Calculated properties

With LAK on r²SCAN geometries, we obtain for an In atom (neighbours O at 2.09, 2.10, 2.19, 2.20 and 2.22 Å; nearest metal Zn at 3.25 Å; 3.51 Å from the defect) at an O vacancy (charge +1; the missing O was bonded to 3 Ga; nearest metals Ga at 1.8 Å, Ga at 2.0 Å, Ga at 2.4 Å, Ga at 2.8 Å and Zn at 3.4 Å) in amorphous phase of InGaZnO₄ (3 K/ps quench) (remark: a learned potential made the glass; this form is never the stable one in HSE06) a local s spin magnetization inside the PAW sphere of -0.001 electrons, a p spin population ρp inside the atom's PAW sphere of -0.002 electrons and a d component of the site-projected spin magnetisation (PAW sphere) of 0.000 electrons.

Calculations on an O atom (neighbours Ga at 1.90 Å (which has 4 O), In at 2.11 Å (4 O), In at 2.17 Å (5 O); 2.47 Å from the defect) at an O vacancy (charge +1; the missing O was bonded to 3 In and 1 Zn; nearest metals In at 2.1 Å, Zn at 2.2 Å, In at 2.2 Å, In at 2.6 Å and Ga at 3.3 Å) in In-Ga-Zn oxide (amorphous, 2:1:1 metal atomic ratio) with HSE06 on r²SCAN geometries (remark: a learned potential made the glass; it may ionize in a larger cell; this form is never the stable one in HSE06) yield a local s spin magnetization inside the PAW sphere of 0.011 electrons and a p spin population ρp inside the atom's PAW sphere of 0.022 electrons.

Calculations on an O atom (neighbours Ga at 1.83 Å (which has 3 O), Ga at 1.87 Å (4 O), Zn at 1.89 Å (4 O); 3.31 Å from the defect) at an O vacancy (charge +1; the missing O was bonded to 3 Ga and 1 Zn; nearest metals Ga at 1.6 Å, Zn at 2.2 Å, Ga at 2.5 Å, Ga at 2.5 Å and Ga at 3.2 Å) in non-crystalline Ga-Zn oxide of metal composition Ga:Zn = 5:1 with r2SCAN (remark: a learned potential made the glass; this form is never the stable one in HSE06) yield a local s spin magnetization inside the PAW sphere of 0.006 electrons and a p spin population ρp inside the atom's PAW sphere of 0.054 electrons.

Calculations on an In atom (neighbours O at 2.04, 2.07, 2.10, 2.23 and 2.30 Å; nearest metal Ga at 3.26 Å; 2.69 Å from the defect) at interstitial H (charge 0; as H on metal; nearest metals In at 2.2 Å, In at 2.6 Å, Ga at 2.6 Å, In at 2.7 Å and In at 3.0 Å) in In-Ga-Zn oxide (amorphous, 4:1:1 metal atomic ratio) with LAK on r²SCAN geometries (remark: a learned potential made the glass; the structure isn't a minimum in HSE06; this form is never the stable one in HSE06) yield a local s spin magnetization inside the PAW sphere of -0.002 electrons, a p spin population ρp inside the atom's PAW sphere of -0.004 electrons and a d component of the site-projected spin magnetisation (PAW sphere) of -0.001 electrons.

Calculations on an H atom (neighbours Zn at 1.66 Å (which has 3 O), Zn at 1.80 Å (4 O); nearest O at 2.38 and 2.61 Å) at interstitial H (charge 0; as H on metal; nearest metals Zn at 1.7 Å, Zn at 1.8 Å, Zn at 2.5 Å, Zn at 3.1 Å and In at 3.3 Å) in non-crystalline In-Zn oxide of metal composition In:Zn = 1:2 with r2SCAN (remark: a learned potential made the glass; the structure isn't a minimum in HSE06; this form is never the stable one in HSE06) yield a local s spin magnetization inside the PAW sphere of 0.081 electrons.

With HSE06 on r²SCAN geometries, we obtain for an In atom (neighbours O at 2.14, 2.14, 2.19, 2.19, 2.20 and 2.31 Å; nearest metal Zn at 3.03 Å; 4.34 Å from the defect) at an O vacancy (charge +1; the missing O was bonded to 3 In; nearest metals In at 1.8 Å, In at 2.3 Å, In at 3.4 Å, In at 3.6 Å and In at 3.7 Å) in amorphous In-Zn oxide (In:Zn = 2:1) (remark: a learned potential made the glass; it may ionize in a larger cell; this form is never the stable one in HSE06) a local s spin magnetization inside the PAW sphere of 0.004 electrons, a p spin population ρp inside the atom's PAW sphere of 0.002 electrons and a d component of the site-projected spin magnetisation (PAW sphere) of 0.001 electrons.

With r2SCAN, we obtain for an O atom (neighbours Ga at 1.86 Å (which has 5 O), Ga at 1.89 Å (4 O), Zn at 2.02 Å (4 O); 2.46 Å from the defect) at interstitial H (charge 0; as H on metal; nearest metals Zn at 1.8 Å, Ga at 2.4 Å, Ga at 2.6 Å, Ga at 3.1 Å and Ga at 3.3 Å) in amorphous In-Ga-Zn oxide (In:Ga:Zn = 1:3:2) (remark: a learned potential made the glass; this form is never the stable one in HSE06) a local s spin magnetization inside the PAW sphere of 0.004 electrons and a p spin population ρp inside the atom's PAW sphere of 0.049 electrons.

Calculations on a Zn atom (neighbours O at 1.90, 1.92 and 2.11 Å; nearest metal Zn at 2.74 Å; 1.64 Å from the defect) with the most spin in its sphere at an O vacancy (charge +1; the missing O was bonded to 1 Ga and 3 Zn; nearest metals Zn at 1.6 Å, Zn at 1.9 Å, Zn at 2.2 Å, Ga at 3.2 Å and Zn at 3.2 Å) in non-crystalline Ga-Zn oxide of metal composition Ga:Zn = 1:2 with HSE06 on r²SCAN geometries (remark: a learned potential made the glass; this form is never the stable one in HSE06) yield a local s spin magnetization inside the PAW sphere of 0.058 electrons, a p spin population ρp inside the atom's PAW sphere of 0.054 electrons and a d component of the site-projected spin magnetisation (PAW sphere) of 0.008 electrons.